Calculated properties

At the HSE06+D3(BJ) level, a vacant O site near the amorphous HfO2/monolayer WSe2 interface (6.3 Å deep in the a-HfO2 layer measured from interface 2, bonded to 3 Hf) (remark: one site in one model; shallow levels aren't counted; the defect moves or rebonds away from this site; a lower structure may be missing) shows a stable charge state q for all Fermi levels in the gap of the WSe2 monolayer of 2 e.